Al2Sn4O11 (P-1, no. 2) / optB88-vdW / effective mass of electrons 0.26 m_0
Cd2Mg2STe3 (P3m1, no. 156) / vdW-DF3-opt1 / effective mass of electrons 0.14 m_0
scandium sesquiselenide (R-3m, no. 166) / r²SCAN+D3(BJ) / effective mass of electrons 0.63 m_0
InGa4N5 (R3m, no. 160) / DFT-PBEsol / effective mass of electrons 0.11 m_0